- gas-phase ligand exchange NiCp(NO) + AlH3 → NiH(NO) + AlH2Cp: ωB97X-D3(BJ) (remark: spin-contaminated) molar entropy of the transition structure for elementary step 1 of 2 on the singlet PES relative to the separated reactants (298 K, 1 bar) -131.0 J/(mol K), zero-point energy contribution to the transition-state enthalpy relative to the separated reactants (singlet pathway, step 1 of 2) 5.4 kJ mol⁻¹
- gas-phase protolysis Pt(CH3)3Cp + HBr → Pt(CH3)2CpBr + CH4: ωB97X-D3(BJ) molar entropy of the transition structure for elementary step 1 of 2 on the singlet PES relative to the separated reactants (298 K, 1 bar) -162.3 J/(mol K), zero-point energy contribution to the transition-state enthalpy relative to the separated reactants (singlet pathway, step 1 of 2) 3.8 kJ mol⁻¹
- the gas-phase ligand exchange TiBr4 + Ga(CH3)3 → Ti(CH3)Br3 + Ga(CH3)2Br: ωB97X-D3(BJ) molar entropy of the transition structure for elementary step 2 of 2 on the singlet PES relative to the separated reactants (298 K, 1 bar) -176.9 J/(mol K), zero-point energy contribution to the transition-state enthalpy relative to the separated reactants (singlet pathway, step 2 of 2) 5.2 kJ mol⁻¹
- gas-phase oxygen transfer Rh(EtCp) + N2O → RhO(EtCp) + N2: ωB97X-D3(BJ) (remark: spin-contaminated) activation entropy ΔS‡ at 298 K and 1 bar relative to the separated reactants, singlet path -170.5 J/(mol K), zero-point contribution to the transition-state enthalpy relative to the separated reactants, singlet path 0.2 kJ mol⁻¹
- protonolysis reaction IrF6(g) + CH3SH(g) → Ir(CH3S)F5(g) + HF(g): ωB97X-D3(BJ) transition-state entropy at 298 K and 1 bar (relative to the separated reactants, quartet path, step 2 of 2) -119.6 J/(mol K), zero-point contribution to the transition-state enthalpy (relative to the separated reactants, quartet path, step 2 of 2) 0.7 kJ/mol